Simulation summary

Formula; Space group; System; Theory; Remark; Electron affinity [eV]
Sr5O4(001) surface; #87; 10.4 Å thick; HISS+SOC; -; 1.59
Pb3ZnSTe3(110) surface; #38; 10.3 Å thick; HSE06; -; 3.45
Tl4InI5; -; film, in (010) orientation,, ~10 Å thick; HSE06; -; 2.72
BiInO3; Pna21; (100) surface, 11.9 Å film; PBEsol; -; 3.69
NbSe2IBr; #2; freestanding sheet, 2-layer-thick film; r2SCAN+D3(BJ); -; 4.12
Pb2STe(11-20) surface; #160; 10.6 Å thick; HSE06; -; 3.18
Hf3Pt2Se10; C2/m; sheet, 2 layers; vdW-DF-C09; -; 4.79
AgCuF3(001) surface; #62; 8.3 Å thick; r²SCAN; doubtful; 6.06
CaTlBr3; #11; freestanding sheet, 2-layer-thick film; LDA; -; 3.01
CaCl2; P42/mnm; (101) surface, 10.4 Å film; HSE06; -; 1.83
Ag2Cu3F8(110) surface; #12; 15.3 Å thick; HSE12s; doubtful: the cells may differ in a second way, such as a distortion that only some of them made, so their differences needn't come from the stated change; 4.12
FeF2; -; (001) film, about 10 Å thick; r²SCAN; "not the ground state; doubtful: the result may owe much to the strain of another method's geometry"; 4.20
BaZnTiSe4(101) surface; #125; 9.6 Å thick; r²SCAN; -; 3.65
InSbSe2(10-10) surface; #166; 12.0 Å thick; LDA; -; 4.49
Ge2STe; P21/m; (110) surface, 16.4 Å film; HSE06; -; 4.09
Ag2Zn2TeO6; C2/m; (010) surface, 4.6 Å film; HSE06; -; 3.47
Mo3S2SeTe3; #8; freestanding sheet, 2-layer-thick film; mTASK; doubtful; 4.51
CaAg2GeS4; I222; (100) surface, 6.8 Å film; HSE06; -; 4.15
anti-Ruddlesden-Popper Na4OI2(100) surface; -; 11.6 Å thick; HISS; -; 1.85
MgZn3SSe3; Cm; (010) surface, 10.0 Å film; r²SCAN; -; 3.39
GaAl3BAs5; Imm2; (100) surface, 3.9 Å film; HSE12s; -; 3.70
Sn3O4; #14; freestanding sheet, layer number N = 1; r2SCAN+D3(BJ); -; 2.38
CaMoO4(110) surface; #141; 5.2 Å thick; r²SCAN; -; 3.51
β-SrCN2(11-20) surface; #166; 3.9 Å thick; r2SCAN+rVV10; -; 1.46
CsPbTlCl6(11-20) surface; #149; 10.8 Å thick; PBEsol; -; 4.83
HfSeTe; #8; freestanding sheet, layer number N = 1; HSE06+D3(BJ); -; 4.70
KTlSe3(110) surface; #36; 6.0 Å thick; HSE06; -; 2.35
NaCdPS4; I-4; (100) surface, 9.6 Å film; HSE06; -; 2.94
Ra2LaOsO6; Fm-3m; (110) surface, 6.1 Å film; r²SCAN; not the ground state; 2.27
KTlO(010) surface; #12; 3.6 Å thick; HSEsol; -; 2.14
RbLiHgF6(11-20) surface; #149; 10.8 Å thick; r²SCAN; -; 7.97
KIn2ClBr2(110) surface; #139; 6.4 Å thick; r²SCAN; -; 1.91